Simulation summary

SevenNet-l3i5 (machine-learned potential) predicts that HfTi2C2 (R-3m) (remark: without LO-TO splitting) has an ω_max(Γ) of 622 cm⁻¹.
DFT (PBEsol) gives SnGeSSe (Pmmn) (remark: without LO-TO splitting) an ω_max(Γ) of 180 cm⁻¹.
MACE-MPA-0 (machine-learned potential) gives Ni4Au2Sn7 (C2/m) (remark: without LO-TO splitting) an ω_max(Γ) of 203 cm⁻¹.
DFT (PBEsol) gives Cs2TlSb (P21/m) (remark: without LO-TO splitting) an ω_max(Γ) of 117 cm⁻¹.
PET-MAD-S 1.6 (machine-learned potential) gives Sc2SbS (Pnma) (remark: without LO-TO splitting) an ω_max(Γ) of 335 cm⁻¹.
DFT-LDA predicts that ZrAsS (Immm) (remark: without LO-TO splitting) has an ω_max(Γ) of 327 cm⁻¹.
PET-OMAD-S (machine-learned potential) predicts that Pd3Ag2S (P4132) (remark: without LO-TO splitting) has an ω_max(Γ) of 415 cm⁻¹.
DFT (PBEsol) gives Ga3B2NP4 (R3m) (remark: without LO-TO splitting) an ω_max(Γ) of 726 cm⁻¹.
PET-MAD-S 1.6 (machine-learned potential) predicts that ZrPd2Cu (I4/mmm) (remark: without LO-TO splitting) has an ω_max(Γ) of 198 cm⁻¹.
SevenNet-0 (machine-learned potential) gives Sc2Zr2O7 (C2/m) (remark: without LO-TO splitting) an ω_max(Γ) of 844 cm⁻¹.
CHGNet 0.3.0 (machine-learned potential) predicts that PbMn2O6 (P-31m) (remark: not the ground state; without LO-TO splitting) has an ω_max(Γ) of 531 cm⁻¹.
DFT (PBEsol) gives Co2Ni2Cu (P-3m1) (remark: without LO-TO splitting) an ω_max(Γ) of 316 cm⁻¹.